* H loss from adsorbed N2H4 to give NH2NH* and H* on Ru(0001) after preadsorption of 1.9 C5H5 per nm², 1.59 nm² surface supercell: optB88-vdW//rev-vdW-DF2 (remark: the same calculation in rev-vdW-DF2 missed its lab check on clean surfaces' barriers; the clean surface's cell may differ in width) transition-state energy relative to that on the clean surface, both referenced to the gas phase 0.39 eV
* α-quartz SiO2 [P3_221], Ir replacing Si, spin state with total moment 2 μB for defect charge -1 and 1 μB for defect charge -2: HSE06 + one-dimensional multiphonon theory (remark: from an extrapolated curve; the repulsion is overstated; such values missed their lab check badly, and real capture can be far faster) electron capture cross section by direct multiphonon emission at 300 K for the defect in charge state -1 1.5e-20 cm², electron capture cross section by direct multiphonon emission at 150 K for the defect in charge state -1 6.8e-22 cm², electron capture cross section by direct multiphonon emission at 450 K for the defect in charge state -1 6e-20 cm², electron capture coefficient Cn at 300 K by direct multiphonon capture, initial charge state -1 2.5e-13 cm³/s, activation energy of the electron capture cross-section near 300 K, charge state -1 0.10 eV
* bilayer of α-In2Se3 (fourfold side down) in AbBcA CaAbC stacking, site letters run upward through the stack, cations lowercase and anions uppercase: optB86b-vdW (remark: not checked against measurements; rough, as the gap is nearly or fully closed; a layer's own planes slip at some shifts, so it may keep its form only by symmetry) electrostatic potential of the top vacuum region relative to the bottom one -1918.2 mV, wavenumber of the rigid-layer shear mode 11.3 1/cm, layer-breathing mode (LBM) frequency for rigid layers 22.0 1/cm
* c-Si, N interstitial defect paired with a H interstitial defect, lowest formation energy configuration for each q: r²SCAN lowest eigenvalue of the elastic dipole tensor in charge state 0 (positive for lattice expansion) 2.6 eV, second-largest principal component of the elastic dipole tensor for charge state 0 (positive if the defect expands the lattice) 2.9 eV, largest eigenvalue of the defect force-dipole tensor at charge 0 (positive when the defect expands the lattice) 19.7 eV
* oxygen-doped wurtzite Al0.75Sc0.25N (12.5% of the anion sites) with 4.17% compensating cation vacancies, σ = 0, Al34Sc12N42O6 SQS (one configuration), lowest path found for P reversal of 48 f.u., no constraint on the path: HSE06 on r2SCAN+rVV10 geometries calculated band gap Eg (at the transition state) 4.00 eV
* adsorbate cyclo[C(CCH2)CCHCHCH] on a NiAl(110) slab with Al and Ni both in the terminating layer: rev-vdW-DF2 net atoms-in-molecules (AIM) charge of the adsorbate -1.92 e, work-function difference between the surface with and without the adsorbate, one adsorbate per 0.94 nm² -0.41 eV, harmonic ν_max of the adsorbate 3122 1/cm
* bixbyite In2O3(111) ALD starting surface with 3.4 bridging hydroxyls (OH) per nm², reaction O-H* + HfCl4 → O-HfCl3* + HCl (first ligand exchange), surface cell area 1.78 nm²: RPBE//r2SCAN+rVV10 (remark: not checked against measurements; other bonds change too) reaction energy from separated reactants to separated products 0.35 eV, reaction energy excluding product desorption (separated reactants to adsorbed products) 0.53 eV, desorption energy E_des (gaseous product) -0.18 eV
* an isolated pair of neutral Ge and Nb atoms, lowest electronic state found, classical scattering by the repulsive part of the potential, by centre-of-mass energy: scalar-relativistic r2SCAN (remark: not checked against measurements) elastic momentum-transfer cross section Qm at 100 eV 4.36 Å², elastic momentum-transfer cross section Qm at 300 eV 2.70 Å², elastic momentum-transfer cross section Qm at 1000 eV 1.45 Å², elastic momentum-transfer cross section Qm at 3000 eV 0.783 Å²
* silylation channel of the gas-phase TaBr5 + SiH2Cl2 reaction leading to Ta(SiHCl2)Br4 + HBr: ωB97X-D3(BJ) entropy change of the reaction at 298 K and 1 bar -11.9 J/(mol K), zero-point energy difference (products minus reactants) -5.7 kJ/mol
* amorphous indium-gallium oxide (1:1 In:Ga), Ga atom (with a share of the trapped electrons; neighbours O at 1.92, 1.99, 2.06 and 2.16 Å; nearest metal Ga at 2.56 Å; 1.7 Å from the defect) at an O vacancy (charge 0; the missing O was bonded to 1 In and 2 Ga; nearest metals Ga at 1.7 Å, Ga at 1.7 Å, In at 2.5 Å, In at 2.9 Å and Ga at 3.2 Å): r2SCAN ΔSCF (remark: not checked against measurements; a learned potential made the glass) ΔEB(Ga 2p) with respect to the pristine-film Ga average -0.39 eV
* breaking of the zinc–oxygen bond by aqueous HF2⁻ in the Zn(OH)(H2O)2–OIn(OH)2(H2O) cluster model of indium, gallium, zinc or tin oxide (for example IGZO or ITO), 1 M etchant, 3 extra explicit solvent waters, competing path to the lowest found, bond from metal to incoming group forms first: ωB97M-V/C-PCM//B3LYP-D4 (remark: this method missed its lab check; the metal has fewer neighbors than in many solids, so may react far more easily than its film; the metal may hold too few waters; ωB97M-V's barriers on metals are below measured ones; forms with a further bridge, which can be much lower, were left out) maximum Gibbs energy rise from the reactants or any minimum to a later transition state at 25 °C 38.7 kJ/mol
* amorphous In-Ga-Zn oxide (In:Ga:Zn = 2:1:1), In atom (bonded to 5 O; 3.14 Å from the defect) at an O vacancy holding one H (charge -1; as H on metal; the missing O was bonded to 1 In, 1 Ga and 1 Zn; nearest metals In at 2.2 Å, In at 2.6 Å, Ga at 3.3 Å, Zn at 3.6 Å and Ga at 3.8 Å): r²SCAN (remark: such values missed their lab check, which had only other elements; a learned potential made the glass; it may ionize in a larger cell; metals trap two of the electrons, and in HSE06 such forms are almost never as stable as charge +1; includes a lasting rearrangement of the glass) QCC C_Q for In-115 307 MHz, EFG asymmetry parameter η 0.84
* one Br atom on free-standing pristine monolayer h-BN, at the transition state for passing through: r2SCAN+rVV10 (remark: bonds of the sheet break open; within the noise) harmonic wavenumber of the guest with the sheet held still (3rd highest mode, negative if imaginary) -34 cm-1
* dissociative electron attachment to gas-phase MoO(OH) yielding O⁻ and Mo(OH): CCSD(T)//ωB97X-D3(BJ) (remark: not checked against measurements; some of this molecule's thresholds have a large triples correction) thermodynamic threshold (T = 0 K) 5.39 eV
* amorphous In-Ga-Zn-O (In:Ga:Zn = 1:3:2), O atom (neighbours Ga at 1.80 Å (which has 3 O), Zn at 1.95 Å (5 O), Zn at 1.99 Å (4 O); 2.61 Å from the defect) at an O vacancy holding one H (charge 0; as H on metal; the missing O was bonded to 1 In and 3 Ga; nearest metals Ga at 1.7 Å, In at 2.2 Å, Ga at 2.3 Å, Ga at 2.4 Å and Ga at 3.0 Å): HSE06 on r2SCAN geometries (remark: not checked against measurements; a learned potential made the glass; this form is never the stable one in HSE06) one-third of the trace of the ¹⁷O hyperfine tensor -10.1 MHz, oxygen-17 principal hyperfine parameter A of smallest magnitude -1.6 MHz, ¹⁷O hyperfine tensor eigenvalue of second-largest magnitude -1.8 MHz, ¹⁷O hyperfine coupling Azz (largest-magnitude principal value) -26.9 MHz
* perovskite SrTiO3 with 1 In for Ti and 1 F for O in 8 formula units, lowest arrangement found, stress-free, space group P1: r2SCAN+rVV10 (remark: not checked against measurements) effective coordination number of Ti 5.7, maximum titanium offset with respect to its site in the ideal structure 0.15 Å, mean In–X distance (X = bonded atom) 2.090 Å, shortest In–X bond (X = any bonded atom) 2.066 Å, effective coordination number of In 6, maximum indium offset with respect to its site in the ideal structure 0.08 Å